{"formula": "amorphous Ni59Co26Hf15", "xc": "r²SCAN", "remark": "a learned potential made the glass; some cells are partly ordered", "harmonic lattice specific heat C_V at 100 K [J/g·K]": 0.192, "harmonic lattice specific heat C_V at 150 K [J/g·K]": 0.250, "harmonic lattice specific heat C_V at 200 K [J/g·K]": 0.278, "harmonic lattice specific heat C_V at 250 K [J/g·K]": 0.294, "harmonic lattice specific heat C_V at 300 K [J/g·K]": 0.303, "harmonic lattice specific heat C_V at 400 K [J/g·K]": 0.312}
{"formula": "amorphous Al70Zr24Si6 oxide", "xc": "r2SCAN+rVV10", "remark": "a learned potential made the glass", "harmonic lattice specific heat C_V at 100 K [J/g·K]": 0.202, "harmonic lattice specific heat C_V at 150 K [J/g·K]": 0.343, "harmonic lattice specific heat C_V at 200 K [J/g·K]": 0.465, "harmonic lattice specific heat C_V at 250 K [J/g·K]": 0.564, "harmonic lattice specific heat C_V at 300 K [J/g·K]": 0.641, "harmonic lattice specific heat C_V at 400 K [J/g·K]": 0.745}
{"formula": "amorphous 57.5Bi2O3·19.5Ta2O5·23WO3", "xc": "r2SCAN+rVV10", "remark": "a learned potential made the glass", "harmonic lattice specific heat C_V at 100 K [J/g·K]": 0.132, "harmonic lattice specific heat C_V at 150 K [J/g·K]": 0.176, "harmonic lattice specific heat C_V at 200 K [J/g·K]": 0.209, "harmonic lattice specific heat C_V at 250 K [J/g·K]": 0.233, "harmonic lattice specific heat C_V at 300 K [J/g·K]": 0.251, "harmonic lattice specific heat C_V at 400 K [J/g·K]": 0.274}
{"formula": "amorphous Zr66.7Ni33.3", "xc": "r²SCAN", "remark": "a learned potential made the glass", "harmonic lattice specific heat C_V at 100 K [J/g·K]": 0.221, "harmonic lattice specific heat C_V at 150 K [J/g·K]": 0.264, "harmonic lattice specific heat C_V at 200 K [J/g·K]": 0.282, "harmonic lattice specific heat C_V at 250 K [J/g·K]": 0.292, "harmonic lattice specific heat C_V at 300 K [J/g·K]": 0.297, "harmonic lattice specific heat C_V at 400 K [J/g·K]": 0.303}
{"formula": "amorphous Al56Si44 oxide", "xc": "r2SCAN+rVV10", "remark": "a learned potential made the glass", "harmonic lattice specific heat C_V at 100 K [J/g·K]": 0.247, "harmonic lattice specific heat C_V at 150 K [J/g·K]": 0.410, "harmonic lattice specific heat C_V at 200 K [J/g·K]": 0.551, "harmonic lattice specific heat C_V at 250 K [J/g·K]": 0.668, "harmonic lattice specific heat C_V at 300 K [J/g·K]": 0.764, "harmonic lattice specific heat C_V at 400 K [J/g·K]": 0.903}
{"formula": "amorphous 57.3Ta2O5·38.7SiO2·4Ga2O3", "xc": "r2SCAN+rVV10", "remark": "a learned potential made the glass", "harmonic lattice specific heat C_V at 500 K [J/g·K]": 0.404, "harmonic lattice specific heat C_V at 600 K [J/g·K]": 0.422}
{"formula": "amorphous Al28.57Mg14.29O57.14", "xc": "r2SCAN+rVV10", "remark": "a learned potential made the glass", "harmonic lattice specific heat C_V at 500 K [J/g·K]": 1.04, "harmonic lattice specific heat C_V at 600 K [J/g·K]": 1.09}
{"formula": "amorphous As45Se35S20", "xc": "r2SCAN+rVV10", "remark": "a learned potential made the glass", "harmonic lattice specific heat C_V at 100 K [J/g·K]": 0.239, "harmonic lattice specific heat C_V at 150 K [J/g·K]": 0.292, "harmonic lattice specific heat C_V at 200 K [J/g·K]": 0.319, "harmonic lattice specific heat C_V at 250 K [J/g·K]": 0.335, "harmonic lattice specific heat C_V at 300 K [J/g·K]": 0.344, "harmonic lattice specific heat C_V at 400 K [J/g·K]": 0.354}
{"formula": "amorphous Ge14Si23Se63", "xc": "r2SCAN+rVV10", "remark": "a learned potential made the glass", "harmonic lattice specific heat C_V at 500 K [J/g·K]": 0.362, "harmonic lattice specific heat C_V at 600 K [J/g·K]": 0.366}
{"formula": "amorphous Si85N15 (density 2.255 g/cm³)", "xc": "r2SCAN+rVV10", "remark": "a learned potential made the glass", "harmonic lattice specific heat C_V at 100 K [J/g·K]": 0.280, "harmonic lattice specific heat C_V at 150 K [J/g·K]": 0.454, "harmonic lattice specific heat C_V at 200 K [J/g·K]": 0.582, "harmonic lattice specific heat C_V at 250 K [J/g·K]": 0.672, "harmonic lattice specific heat C_V at 300 K [J/g·K]": 0.736, "harmonic lattice specific heat C_V at 400 K [J/g·K]": 0.817}
{"formula": "amorphous 48PbO·52TeO2", "xc": "r2SCAN+rVV10", "remark": "a learned potential made the glass", "harmonic lattice specific heat C_V at 100 K [J/g·K]": 0.161, "harmonic lattice specific heat C_V at 150 K [J/g·K]": 0.204, "harmonic lattice specific heat C_V at 200 K [J/g·K]": 0.235, "harmonic lattice specific heat C_V at 250 K [J/g·K]": 0.257, "harmonic lattice specific heat C_V at 300 K [J/g·K]": 0.273, "harmonic lattice specific heat C_V at 400 K [J/g·K]": 0.294}
{"formula": "amorphous 24.2Ta2O5·41TiO2·34.8ZrO2", "xc": "r2SCAN+rVV10", "remark": "a learned potential made the glass", "harmonic lattice specific heat C_V at 100 K [J/g·K]": 0.158, "harmonic lattice specific heat C_V at 150 K [J/g·K]": 0.243, "harmonic lattice specific heat C_V at 200 K [J/g·K]": 0.311, "harmonic lattice specific heat C_V at 250 K [J/g·K]": 0.362, "harmonic lattice specific heat C_V at 300 K [J/g·K]": 0.400, "harmonic lattice specific heat C_V at 400 K [J/g·K]": 0.449}
{"formula": "amorphous B60H40 (at.%, density 1.435 g/cm³)", "xc": "r2SCAN+rVV10", "remark": "a learned potential made the glass", "harmonic lattice specific heat C_V at 100 K [J/g·K]": 0.229, "harmonic lattice specific heat C_V at 150 K [J/g·K]": 0.451, "harmonic lattice specific heat C_V at 200 K [J/g·K]": 0.748, "harmonic lattice specific heat C_V at 250 K [J/g·K]": 1.07, "harmonic lattice specific heat C_V at 300 K [J/g·K]": 1.38, "harmonic lattice specific heat C_V at 400 K [J/g·K]": 1.87}
{"formula": "amorphous Fe56Si20B24", "xc": "r²SCAN", "remark": "a learned potential made the glass", "harmonic lattice specific heat C_V at 500 K [J/g·K]": 0.586, "harmonic lattice specific heat C_V at 600 K [J/g·K]": 0.599}
{"formula": "amorphous 79.4SnO2·14.8ZnO·5.8In2O3", "xc": "r2SCAN+rVV10", "remark": "a learned potential made the glass", "harmonic lattice specific heat C_V at 500 K [J/g·K]": 0.448, "harmonic lattice specific heat C_V at 600 K [J/g·K]": 0.463}
{"formula": "amorphous Si16C51N13H20 (density 2.572 g/cm³)", "xc": "r2SCAN+rVV10", "remark": "a learned potential made the glass; the alloy has partly unmixed", "harmonic lattice specific heat C_V at 100 K [J/g·K]": 0.155, "harmonic lattice specific heat C_V at 150 K [J/g·K]": 0.312, "harmonic lattice specific heat C_V at 200 K [J/g·K]": 0.474, "harmonic lattice specific heat C_V at 250 K [J/g·K]": 0.631, "harmonic lattice specific heat C_V at 300 K [J/g·K]": 0.777, "harmonic lattice specific heat C_V at 400 K [J/g·K]": 1.03}
{"formula": "amorphous Ga28Te66Se6", "xc": "r2SCAN+rVV10", "remark": "a learned potential made the glass", "harmonic lattice specific heat C_V at 100 K [J/g·K]": 0.179, "harmonic lattice specific heat C_V at 150 K [J/g·K]": 0.203, "harmonic lattice specific heat C_V at 200 K [J/g·K]": 0.214, "harmonic lattice specific heat C_V at 250 K [J/g·K]": 0.219, "harmonic lattice specific heat C_V at 300 K [J/g·K]": 0.222, "harmonic lattice specific heat C_V at 400 K [J/g·K]": 0.226}
{"formula": "amorphous Sb50Te50", "xc": "r2SCAN+rVV10", "remark": "a learned potential made the glass", "harmonic lattice specific heat C_V at 100 K [J/g·K]": 0.170, "harmonic lattice specific heat C_V at 150 K [J/g·K]": 0.185, "harmonic lattice specific heat C_V at 200 K [J/g·K]": 0.191, "harmonic lattice specific heat C_V at 250 K [J/g·K]": 0.194, "harmonic lattice specific heat C_V at 300 K [J/g·K]": 0.196, "harmonic lattice specific heat C_V at 400 K [J/g·K]": 0.198}
{"formula": "amorphous In52Si28W20 oxide", "xc": "r2SCAN+rVV10", "remark": "a learned potential made the glass", "harmonic lattice specific heat C_V at 500 K [J/g·K]": 0.465, "harmonic lattice specific heat C_V at 600 K [J/g·K]": 0.484}
{"formula": "amorphous Ge37As23Se40", "xc": "r2SCAN+rVV10", "remark": "a learned potential made the glass", "harmonic lattice specific heat C_V at 500 K [J/g·K]": 0.323, "harmonic lattice specific heat C_V at 600 K [J/g·K]": 0.325}
{"formula": "amorphous Ge8Se92", "xc": "r2SCAN+rVV10", "remark": "a learned potential made the glass", "harmonic lattice specific heat C_V at 100 K [J/g·K]": 0.227, "harmonic lattice specific heat C_V at 150 K [J/g·K]": 0.266, "harmonic lattice specific heat C_V at 200 K [J/g·K]": 0.286, "harmonic lattice specific heat C_V at 250 K [J/g·K]": 0.296, "harmonic lattice specific heat C_V at 300 K [J/g·K]": 0.303, "harmonic lattice specific heat C_V at 400 K [J/g·K]": 0.309}
{"formula": "amorphous W50Ir40Ta10", "xc": "r²SCAN", "remark": "a learned potential made the glass", "harmonic lattice specific heat C_V at 100 K [J/g·K]": 0.0979, "harmonic lattice specific heat C_V at 150 K [J/g·K]": 0.115, "harmonic lattice specific heat C_V at 200 K [J/g·K]": 0.123, "harmonic lattice specific heat C_V at 250 K [J/g·K]": 0.126, "harmonic lattice specific heat C_V at 300 K [J/g·K]": 0.128, "harmonic lattice specific heat C_V at 400 K [J/g·K]": 0.131}
{"formula": "amorphous 61.5Ga2O3·16.5In2O3·16.5ZnO·5.5Al2O3", "xc": "r2SCAN+rVV10", "remark": "a learned potential made the glass", "harmonic lattice specific heat C_V at 100 K [J/g·K]": 0.196, "harmonic lattice specific heat C_V at 150 K [J/g·K]": 0.292, "harmonic lattice specific heat C_V at 200 K [J/g·K]": 0.367, "harmonic lattice specific heat C_V at 250 K [J/g·K]": 0.424, "harmonic lattice specific heat C_V at 300 K [J/g·K]": 0.467, "harmonic lattice specific heat C_V at 400 K [J/g·K]": 0.522}
{"formula": "amorphous Al0.45Si0.3Y0.25O1.37N0.187", "xc": "r2SCAN+rVV10", "remark": "a learned potential made the glass", "harmonic lattice specific heat C_V at 500 K [J/g·K]": 0.787, "harmonic lattice specific heat C_V at 600 K [J/g·K]": 0.828}
{"formula": "amorphous Fe56Co20Zr13B11", "xc": "r²SCAN", "remark": "a learned potential made the glass", "harmonic lattice specific heat C_V at 100 K [J/g·K]": 0.229, "harmonic lattice specific heat C_V at 150 K [J/g·K]": 0.311, "harmonic lattice specific heat C_V at 200 K [J/g·K]": 0.356, "harmonic lattice specific heat C_V at 250 K [J/g·K]": 0.382, "harmonic lattice specific heat C_V at 300 K [J/g·K]": 0.398, "harmonic lattice specific heat C_V at 400 K [J/g·K]": 0.417}
{"formula": "amorphous 87SiO2·13MgO", "xc": "r2SCAN+rVV10", "remark": "a learned potential made the glass; the cells have voids", "harmonic lattice specific heat C_V at 100 K [J/g·K]": 0.268, "harmonic lattice specific heat C_V at 150 K [J/g·K]": 0.422, "harmonic lattice specific heat C_V at 200 K [J/g·K]": 0.551, "harmonic lattice specific heat C_V at 250 K [J/g·K]": 0.660, "harmonic lattice specific heat C_V at 300 K [J/g·K]": 0.750, "harmonic lattice specific heat C_V at 400 K [J/g·K]": 0.888}
{"formula": "amorphous In38Sn36Al18Hf8 oxide", "xc": "r2SCAN+rVV10", "remark": "a learned potential made the glass", "harmonic lattice specific heat C_V at 500 K [J/g·K]": 0.453, "harmonic lattice specific heat C_V at 600 K [J/g·K]": 0.468}
{"formula": "amorphous As30Te59Se11", "xc": "r2SCAN+rVV10", "remark": "a learned potential made the glass", "harmonic lattice specific heat C_V at 500 K [J/g·K]": 0.232, "harmonic lattice specific heat C_V at 600 K [J/g·K]": 0.232}
{"formula": "amorphous 71SnO2·29SiO2", "xc": "r2SCAN+rVV10", "remark": "a learned potential made the glass", "harmonic lattice specific heat C_V at 100 K [J/g·K]": 0.174, "harmonic lattice specific heat C_V at 150 K [J/g·K]": 0.260, "harmonic lattice specific heat C_V at 200 K [J/g·K]": 0.329, "harmonic lattice specific heat C_V at 250 K [J/g·K]": 0.382, "harmonic lattice specific heat C_V at 300 K [J/g·K]": 0.424, "harmonic lattice specific heat C_V at 400 K [J/g·K]": 0.481}
{"formula": "amorphous In67Ga17Al16 oxide", "xc": "r2SCAN+rVV10", "remark": "a learned potential made the glass", "harmonic lattice specific heat C_V at 500 K [J/g·K]": 0.477, "harmonic lattice specific heat C_V at 600 K [J/g·K]": 0.492}
{"formula": "amorphous Si0.8B0.2O0.706N0.796", "xc": "r2SCAN+rVV10", "remark": "a learned potential made the glass; the cells have voids", "harmonic lattice specific heat C_V at 100 K [J/g·K]": 0.204, "harmonic lattice specific heat C_V at 150 K [J/g·K]": 0.359, "harmonic lattice specific heat C_V at 200 K [J/g·K]": 0.499, "harmonic lattice specific heat C_V at 250 K [J/g·K]": 0.623, "harmonic lattice specific heat C_V at 300 K [J/g·K]": 0.729, "harmonic lattice specific heat C_V at 400 K [J/g·K]": 0.892}
{"formula": "amorphous 30.7Nb2O5·61.4TiO2·7.8SiO2", "xc": "r2SCAN+rVV10", "remark": "a learned potential made the glass", "harmonic lattice specific heat C_V at 100 K [J/g·K]": 0.220, "harmonic lattice specific heat C_V at 150 K [J/g·K]": 0.342, "harmonic lattice specific heat C_V at 200 K [J/g·K]": 0.438, "harmonic lattice specific heat C_V at 250 K [J/g·K]": 0.511, "harmonic lattice specific heat C_V at 300 K [J/g·K]": 0.565, "harmonic lattice specific heat C_V at 400 K [J/g·K]": 0.638}